Computed values

Hf2Ti3CN4 in R3m, +0.75% shear strain between [0001] and [1-100] by DFT-PBE => density of states within about 0.2 eV of the Fermi energy 0.354 states/eV per atom, E(ε) − E(0) 0.357 meV per atom, shear stress τ 1.438 GPa
Ge₂Sb₂Te₅ in P1̄, P1̄ atomic arrangement with 61% mixed pairs by PET-MAD-S 1.6 (machine-learned potential) => ΔE relative to the Cm configuration 10.19 meV per atom
ordered W₀.₂₅Mo₀.₇₅ in P2/m by DFT-PBE => density of states within about 0.2 eV of the Fermi energy 0.567 states/eV per atom, average band velocity magnitude at E_F 7.190 10⁵ m/s
ordered Sn₀.₄Ge₀.₃Si₀.₃ in Imm2 by PET-OMAD-S (machine-learned potential) => θ_D^el 264.8 K
orthorhombic BeN₂Si by DFT-r2SCAN => electron effective mass m* 0.48 mₑ
MoSTe in R3m, ε_biax = -1.5% in the (0001) plane by PBE+D3(BJ) => volume per atom 20 Å3/atom
FeNiPt₂ in P4/mmm, +2.4% strain along the [001] axis, no transverse cell relaxation by DFT-PBE => mean nearest-neighbour (NN) spacing 2.700 Å, min. Ni–1NN distance 2.700 Å, largest Ni–ligand distance in the first coordination shell 2.720 Å
PbCd2F6 in I4/mmm by DFT-PBEsol => electron effective mass m* 0.43 mₑ
LiAuS2 in C2/c by HSE06@PBE => calculated E_g 1.2 eV
GeSiN2O in Cm, -1.5% biaxial strain in the (001) plane by HSE06@PBE => calculated min. direct gap 5.360 eV
AgAl₄Co₂Ni in Pmmm, ε_[100] = -1.5%, uniaxial by DFT-PBEsol => calculated E_g 0.0 eV
CaZrPd4Bi2 in R-3m, +1.5% biaxial strain in the (0001) plane by WC => density of states within about 0.2 eV of the Fermi energy 0.268 states/eV per atom